DFT results

GaAl2PSb2(0 1 0) slab (Cm), 6.3 Å film by r2SCAN -> surface formation energy 0.72 J/m^2
VTi3C3N (R3m), (11-20) surface, 7.5 Å film by MS-B86bl -> work function φ 3.60 eV
Ba2Pd3Ga4Sn (C222), neutral vacant Ga site (site 1 of 3), 30-atom cell, from the pure elements by r2SCAN -> formation energy 1.23 eV
CdSnBi2 (I-42d), (110) surface, 7.1 Å film by PBEsol -> work function φ 4.36 eV
Ba2Pt6BSb (R-3m) by MS-PBEl -> density of states N(E) averaged over approximately EF ± 0.4 eV 0.420 states/eV per atom
ZrTiCoPd(1 1 0) slab (P4mm), 8.3 Å film by LDA -> density of states N(E) averaged over approximately EF ± 0.2 eV 0.921 states/eV per atom
Co2PdPtNi8 (C2/m) by PBEsol -> bulk modulus B 231 GPa
Au4In7Bi (P-43m), Cd substituting for In (site 1 of 3), 1 in 14 by SG4 -> density of states N(E) averaged over approximately EF ± 0.4 eV 0.340 states/eV per atom
CaCo4In6 (I-42m), (001) surface, 9.5 Å film by PBEsol -> density of states N(E) averaged over approximately EF ± 0.2 eV 1.082 states/eV per atom, maximum spin magnetic moment on a single atom 0.954 μ_B
In2PSb (P3m1), neutral vacant Sb site (site 1 of 3), 36-atom cell by PBEsol -> mean radial displacement of the defect's first coordination shell (positive outward) -0.558 angstrom, displacement d_max of the most displaced host atom 1.067 angstrom
PtNi5Al6 (Pmmm), neutral vacant Ni site (site 3 of 3), 24-atom cell, from the pure elements by LDA (remark: doubtful: it includes the strain energy of another functional's geometry) -> formation energy 1.24 eV
Pt2AgGa2(1 0 0) slab (P4/mbm), 11.1 Å film by r2SCAN -> density of states N(E) averaged over approximately EF ± 0.2 eV 0.281 states/eV per atom